Calculated properties

At the HISS level, the HfTiAuCu(110) surface [P4mm] (6.9 Å thick film) shows a density of states within about 0.2 eV of the Fermi level of 0.425 states/eV per atom.
At the hybrid DFT (HSE06) level, the (001) surface of MgLa2 [Cmcm] (14.3 Å film) (remark: doubtful: the cells may differ in a second way, such as a distortion that only some of them made, so their differences needn't come from the stated change) shows a work function of 3.06 eV.
According to PET-OMAD-S (machine-learned potential), CaYRhGa [Amm2] (remark: without LO-TO splitting) has a top optical phonon of 215 cm-1.
At the DFT (r2SCAN) level, SrRuO3 [I4/mcm] shows a lattice constant a of 5.515 Å and a lattice constant c of 7.979 Å.
According to DFT (PBEsol), ThPt2 [I4/mmm] has an energy of formation of -1.20 eV/atom.
According to MACE-MPA-0 (machine-learned potential), the neutral magnesium vacancy (V_Mg) in MgZn2Se3 [I-4m2] (30-atom supercell, elemental reference states) has a defect formation energy of 3.44 eV.
At the hybrid DFT (HSE06) level, Y2HfPt3Si4 [P-4m2] shows a density of states within about 0.4 eV of the Fermi level of 0.256 states/eV per atom.
At the DFT (r2SCAN) level, aluminum on the germanium site (Al_Ge) (next to 3 Cu and 6 Sc) in ScCuGe [P31m] (1 out of 9) shows a substitution energy of 1.36 eV.
According to hybrid DFT (HSE06), a neutral copper interstitial defect (Cu_i) in Na2CdSiSe4 [I-42m] (32-atom supercell, elemental reference states) (remark: doubtful: it includes the strain energy of another functional's geometry) has a defect formation energy of 2.12 eV.
According to hybrid DFT (HSE06), the Hf2TiVN4(11-20) surface [R-3m] (4.6 Å thick film) has a work function of 3.18 eV.
At the DFT (LDA) level, the K3OBr(100) surface [P4/mbm] (18.2 Å thick film) shows an electron affinity of 1.30 eV.
At the EAM (force field) level, the TiW3(0001) surface [R-3m] (4.6 Å thick film) shows a surface energy of 2.85 J/m2.
According to DFT (PBEsol), the (100) surface of Ti2C [Pnma] (19.8 Å film) has a computed band gap of 0.00 eV.
At the DFT (r2SCAN) level, Sr2As3P3 [Cm] shows a mean distance from P to its 2 nearest neighbours of 2.336 Å and a mean distance from As to its 2 nearest neighbours of 2.336 Å.
According to SevenNet-l3i5 (machine-learned potential), NaAcPb2Se4 [I-4m2] has an elastic constant C44 of 12.99 GPa, a highest zone-centre vibration of the computed cell of 130.7 cm⁻¹, a Poisson's ratio (Hill average) of 0.279, a longitudinal speed of sound in a polycrystal of 3.134 km/s, a transverse speed of sound in a polycrystal of 1.735 km/s and an elastic Debye temperature of 184.9 K.
At the CAM-B3LYP level, In2Ga2PAs3 [Amm2] shows a computed widest gap near the Fermi level of 3.063 eV and a computed gap between filled and empty levels of 3.063 eV.
According to DFT (r2SCAN), Ni3PtSi4 [Pm] has a mean distance from Ni to its 10 nearest neighbours of 2.511 Å and a mean distance from Pt to its 10 nearest neighbours of 2.574 Å.
According to DFT (r2SCAN), indium on the palladium site (In_Pd) (next to 4 Ag and 8 Pd) in Pd4Ag [C2/m] (1 out of 28) has a substitution energy of -1.87 eV.
At the PBEsol+DMFT level, LiZrRhPb [F-43m] shows a largest lasting moment of a d shell in the paramagnet of 0.024 μB and a largest instantaneous moment of a d shell of 1.185 μB.
At the r2SCAN+D3(BJ)+SOC level, mercury on the indium site (Hg_In) in L12 Pt3In [Pm-3m] (1 out of 8) shows a density of states within about 0.4 eV of the Fermi level of 0.693 states/eV per atom.
According to PET-MAD-S 1.6 (machine-learned potential), Li3Ca3Zn5Sn [Imm2] has a volume of 21.2 Å³/atom.
At the DFT (PBEsol) level, the Nb6CP2(110) surface [C2/m] (12.7 Å thick film) shows a surface energy of 2.94 J/m2.
According to DFT (PBEsol), cobalt on the iron site (Co_Fe) in NaLa2FeO6 [R-3] (1 out of 4) has a net spin moment of the cell of 11 μB and a largest spin moment on one atom of 2.248 μB.
According to vdW-DF2, the La2PdNiSb2(11-20) surface [P-6m2] (4.5 Å thick film) (remark: doubtful: it includes the strain energy of another functional's geometry) has a surface energy of 0.71 J/m2.